## vanadium oxide VO2 (space group Cmcm), (110) facet, d_slab = 4.7 Å
r2SCAN meta-GGA results
largest spin moment on one atom: 1.531 μB

## Co-Ni compound CoNi3 (space group Imm2), (100) facet, d_slab = 3.7 Å
DFT (PBEsol) results
largest spin moment on one atom: 1.975 μB

## scandium vanadium chromium oxide ScVCr2O6 (space group R3)
DFT-LDA results
largest spin moment on one atom: 2.588 μB

## Ti-Zr-Co-Rh compound Ti2ZrCoRh2 (space group I4mm)
r2SCAN meta-GGA results
remark: doubtful
largest spin moment on one atom: 1.365 μB

## yttrium iron fluoride YFeF6 (space group Fm-3m), (001) facet, d_slab = 4.1 Å
DFT (PBEsol) results
largest spin moment on one atom: 3.902 μB

## lithium manganese fluoride LiMnF4 (space group P21/c), (110) facet, d_slab = 8.5 Å
r2SCAN meta-GGA results
largest spin moment on one atom: 3.445 μB

## Ta-Mn-Fe-Sn compound TaMnFeSn (space group F-43m), (110) facet, d_slab = 12.9 Å
DFT-LDA results
largest spin moment on one atom: 2.727 μB

## NiAs-type BaO, point defect W_Ba, 1 out of 18
DD-r²SCANH results
remark: doubtful: differences from other cells or methods may come from unequal k-meshes, smearings or other settings
largest spin moment on one atom: 1.419 μB

## elpasolite Cs2NaFeCl6, (110) facet, d_slab = 10.9 Å
r2SCAN meta-GGA results
largest spin moment on one atom: 4.067 μB

## gamma-MnO2 (space group C2/m), (001) facet, d_slab = 15.0 Å
r2SCAN meta-GGA results
remark: not the ground state
largest spin moment on one atom: 2.684 μB

## RuTlTeO6 (space group P312)
HSE06 hybrid DFT results
largest spin moment on one atom: 1.159 μB

## calcium indium nitride Ca3InN3 (space group Cmcm), neutral point defect N_i, 28 atoms per supercell
B1WC results
remark: doubtful: the result may have an error that comes from the set-up or the analysis
largest spin moment on one atom: 0.095 μB

## Rh-Pd-Ag compound RhPd12Ag3 (space group P4/mmm), neutral point defect Vac_Pd (site 4 of 5), 32 atoms per supercell
r2SCAN meta-GGA results
largest spin moment on one atom: 1.402 μB

## Ti-Rh-Pd compound Ti5RhPd4 (space group P4/mmm), vanadium at the titanium position (site 1 of 3), 1 out of 20
r2SCAN meta-GGA results
largest spin moment on one atom: 2.180 μB

## SmMoO4Cl (space group C2/m)
r2SCAN meta-GGA results
largest spin moment on one atom: 4.845 μB

## rubidium nickel oxide Rb3NiO2, film with its surfaces parallel to the (100) planes, ≈9 Å thick, Rb → Na substitution at the outermost Rb sites
DFT (PBEsol) results
largest spin moment on one atom: 0.944 μB